1. monoclinic BiSbS₃ (space group Cm): r2SCAN+D3(BJ) mean distance from Sb to its 3 nearest neighbours 2.558 Å, mean distance from Bi to its 3 nearest neighbours 2.646 Å
2. monoclinic Fe₃NiSb₃As₅ (space group Pm): DFT-PBE mean distance from Sb to its 3 nearest neighbours 2.540 Å, mean distance from As to its 3 nearest neighbours 2.412 Å